Compound  Space group  Theory  ΔH_f [eV/atom]  observed
Ag5Au4Cu2  P2/m  r²SCAN  -0.03  -
CNa2O7PTl  P2_1/m  r²SCAN  -1.85  -
C12H8S4  P-1  r2SCAN+rVV10  0.07  -
Ag2CrO4  Fddd  r²SCAN  -1.16  Ag2CrO4 (Pnma): formation enthalpy = -731.74 kJ/mol, or -1.0834 eV/atom (298 K)
Al2Co15La2  R-3m  r²SCAN  -0.06  -
BiC2CuSc4  P-6m2  r²SCAN  -0.56  -
CoNi  P4/nmm  r²SCAN  0.00  -
ordered Sr0.5Ca0.5Zn  P4/mmm  r²SCAN  -0.18  -
Na3Np3S8Zr  R-3m  r²SCAN  -1.92  -
Ga2In2Sr  I4/mmm  r²SCAN  -0.39  -
Ag2BaCa2Sn2  R-3m  r²SCAN  -0.60  -
Co4GaSe8  F-43m  r²SCAN  -0.38  -